Computed values

1. intermetallic MgSn₂ (R32): PBEsol polarization-averaged intraband plasma energy 7.823 eV, basal-plane Drude plasma energy ħω_p 8.358 eV, direction-averaged ρλ 8.968 10⁻¹⁶ Ω m², basal-plane ρλ 8.246 10⁻¹⁶ Ω m², c-axis resistivity–mean free path product 10.87 10⁻¹⁶ Ω m²
2. ordered Rb₀.₂Cs₀.₈F (C2/m): r2SCAN D_calc 4.517 g/cm3, average nearest-neighbor distance 2.920 Å, a 13.93 Å, b lattice parameter 4.196 Å, c 10.29 Å, lattice angle β of the conventional cell 119.5 °
3. Ba₄BiTe₂Br (I4/mmm), at the lattice parameters of Sr₄BiTe₂Br: PBEsol+D3 (remark: without LO-TO splitting) highest Γ-point phonon frequency 157 cm⁻¹
4. barium iridium rhodium oxide (BaIrRhO₆) (P312), +1% strain along the [0001] axis, no transverse cell relaxation: r2SCAN (remark: without LO-TO splitting) highest Γ-point phonon frequency 692 cm⁻¹
5. alpha-Pt₂Si, under biaxial strain of -1.2% in the (100) plane: HSE12 lowest optical phonon frequency at Γ (imaginary shown as negative) 152.2 cm⁻¹
6. cesium lithium sulfide (CsLiS) (P-6m2): TASK conduction-band effective mass 0.43 m0
7. ordered MgSn₀.₅Ge₀.₅O₃ (C2/m): rigid-ion Morse (force field) (remark: without LO-TO splitting) highest Γ-point phonon frequency 828 cm⁻¹
8. tetragonal beta-Bi₂O₃: PBEsol+D3(BJ) theoretical bandgap 1.5 eV; vs experimental value: band gap = 2.58 eV (β, indirect)
9. ordered In₁.₅Ga₀.₅STe₂ (P1): HSE06 theoretical bandgap 2.0 eV
10. berndtite (SnS₂) (P-3m1): HSE06+D3(BJ) theoretical Eg^dir 2.880 eV; vs experimental value: smallest direct gap = 2.88 eV (CdI2 type (C6), direct transition, optical absorption)
11. AgInSe₂O₈ (C2/m): PBEsol (remark: doubtful) direction-averaged hole mass mh (harmonic mean) 3.343 m0
12. B₃Al₃P₂Sb₄ (P3m1): HSE06 theoretical bandgap 0.0 eV